SnAuPd2 [P4/mmm, no. 123], neutral Pd antisite on the Au site, 32-atom cell by r2SCAN → near-Fermi-level density of states (DOS, window half-width ≈ 0.4 eV) 0.477 states/eV per atom
La2Pd4Sb3As [P-4m2], neutral Pd vacancy (site 2 of 3), 30-atom cell by r2SCAN → near-Fermi-level density of states (DOS, window half-width ≈ 0.4 eV) 0.392 states/eV per atom
USbBi [P4/nmm] by PBEsol+SOC → near-Fermi-level density of states (DOS, window half-width ≈ 0.4 eV) 1.736 states/eV per atom, largest atomic spin magnetic moment 1.494 μ_B, largest single-atom μ_orb (magnitude) 2.680 μ_B
InHf5 [P-62m, no. 189] by HSE06 → near-Fermi-level density of states (DOS, window half-width ≈ 0.4 eV) 0.527 states/eV per atom
W3TaS2Se6 [Pmm2, no. 25] by r2SCAN+rVV10 → near-Fermi-level density of states (DOS, window half-width ≈ 0.4 eV) 0.302 states/eV per atom
Ni2Zr3Ge4 [C2/m], neutral Ge vacancy (3-fold site), 27-atom cell by HSE06 → near-Fermi-level density of states (DOS, window half-width ≈ 0.4 eV) 0.365 states/eV per atom
NiFe3 [R-3m, no. 166] by PBEsol → near-Fermi-level density of states (DOS, window half-width ≈ 0.4 eV) 1.008 states/eV per atom, spin polarization near the Fermi level -32.80 %, largest atomic spin magnetic moment 2.499 μ_B
In2CuNiPd [P3m1, no. 156], substitutional Ag impurity at the Pd site (next to 4 Cu, 4 In and 3 Ni), 16.7% Ag by r2SCAN → near-Fermi-level density of states (DOS, window half-width ≈ 0.4 eV) 0.459 states/eV per atom
Pt2La3Si4 [C2/m, no. 12], neutral La vacancy defect (site 1 of 2), 27-atom cell by OFR2 → near-Fermi-level density of states (DOS, window half-width ≈ 0.4 eV) 0.580 states/eV per atom
Ca2IrSn8 [P4/mmm], neutral Ca-on-Sn antisite (site 3 of 3), 33-atom cell by LDA → near-Fermi-level density of states (DOS, window half-width ≈ 0.4 eV) 0.424 states/eV per atom
Pd12TaY3 [P4/mmm, no. 123], neutral Pd vacancy defect (site 2 of 5), 32-atom cell by PBEsol → near-Fermi-level density of states (DOS, window half-width ≈ 0.4 eV) 0.299 states/eV per atom
Ti2C [P-3m1], neutral C interstitial, 27-atom cell by PBEsol → near-Fermi-level density of states (DOS, window half-width ≈ 0.4 eV) 0.702 states/eV per atom
HfSeTe [C2/m, no. 12] by TM → near-Fermi-level density of states (DOS, window half-width ≈ 0.4 eV) 0.154 states/eV per atom
FeNbF6 [Fm-3m] by TASK → near-Fermi-level density of states (DOS, window half-width ≈ 0.4 eV) 0.575 states/eV per atom, spin polarization near the Fermi level -100 %, largest atomic spin magnetic moment 3.958 μ_B
Al8Cu3Ag2 [Cmmm, no. 65] by SCAN+rVV10 → near-Fermi-level density of states (DOS, window half-width ≈ 0.4 eV) 0.253 states/eV per atom
In2Bi2AgAu3 [Pmmm, no. 47] by optB88-vdW → near-Fermi-level density of states (DOS, window half-width ≈ 0.4 eV) 0.396 states/eV per atom
Sc4ZrZn [P4/mmm], Au substituting for Zn, 1 in 4 by PBEsol → near-Fermi-level density of states (DOS, window half-width ≈ 0.4 eV) 1.345 states/eV per atom
BaLaPd2Ga2 [P-3m1] by AM05 → near-Fermi-level density of states (DOS, window half-width ≈ 0.4 eV) 0.830 states/eV per atom
Mo5W7 [Cmmm, no. 65] by r2SCAN → near-Fermi-level density of states (DOS, window half-width ≈ 0.4 eV) 0.512 states/eV per atom
Mo3W2Nb4 [P-3m1, no. 164], substitutional Hf impurity at the Nb site (14-fold site), 1 in 16 by HSE06 (remark: doubtful: the average over energy may be far from the value at the Fermi level itself, and can even change the other way) → near-Fermi-level density of states (DOS, window half-width ≈ 0.4 eV) 0.523 states/eV per atom
YGe [C2/c] by r2SCAN → near-Fermi-level density of states (DOS, window half-width ≈ 0.4 eV) 0.565 states/eV per atom
Cu2Sb-type AlMnGe [P4/nmm, no. 129], substitutional Si impurity at the Mn site, 12.5% Si by AM05 → near-Fermi-level density of states (DOS, window half-width ≈ 0.4 eV) 0.558 states/eV per atom, spin polarization near the Fermi level -28.69 %, total spin moment ms of the cell 10.52 μ_B, largest atomic spin magnetic moment 1.943 μ_B
CuAuPdSc [I-4m2, no. 119], substitutional Ni impurity at the Pd site, 1 in 8 by PBEsol → near-Fermi-level density of states (DOS, window half-width ≈ 0.4 eV) 0.366 states/eV per atom
Al4CuAg2Ir [P3m1, no. 156], substitutional Ni impurity at the Ir site, 1 in 4 by rev-vdW-DF2 → near-Fermi-level density of states (DOS, window half-width ≈ 0.4 eV) 0.236 states/eV per atom
AlMnNb6 [Pm-3, no. 200] by HSE06 → near-Fermi-level density of states (DOS, window half-width ≈ 0.4 eV) 0.483 states/eV per atom
NiY6SiGe [P-6, no. 174] by PBEsol → near-Fermi-level density of states (DOS, window half-width ≈ 0.4 eV) 1.247 states/eV per atom, Hill shear modulus 28.01 GPa, Young's modulus E in the Hill approximation 73.75 GPa, highest zone-center phonon frequency of the computed cell 236.7 cm^-1, E_mix (ref. Y6NiSi2 and Y6NiGe2, both P-62m) -0.354 meV per atom, νH 0.317
omega-WB2, substitutional Ge impurity at the W site, 1 in 16 by HSE06 → near-Fermi-level density of states (DOS, window half-width ≈ 0.4 eV) 0.252 states/eV per atom
Pd5PtZr2 [Pbam, no. 55], neutral Pt vacancy defect, 32-atom cell by r2SCAN → near-Fermi-level density of states (DOS, window half-width ≈ 0.4 eV) 0.461 states/eV per atom
FeCoPt [Cmcm] by PBEsol → near-Fermi-level density of states (DOS, window half-width ≈ 0.4 eV) 0.670 states/eV per atom, spin polarization near the Fermi level -38.44 %, largest atomic spin magnetic moment 2.781 μ_B
Ag4Zn [C2/m] by WC → near-Fermi-level density of states (DOS, window half-width ≈ 0.4 eV) 0.269 states/eV per atom
Pd3Pt5 [R-3m, no. 166] by PBEsol → near-Fermi-level density of states (DOS, window half-width ≈ 0.4 eV) 1.582 states/eV per atom
Fe4LaSr3O12 [Im-3m, no. 229], neutral N interstitial defect, 40-atom cell by PBEsol → near-Fermi-level density of states (DOS, window half-width ≈ 0.4 eV) 0.344 states/eV per atom, spin polarization near the Fermi level -39.34 %, largest atomic spin magnetic moment 2.746 μ_B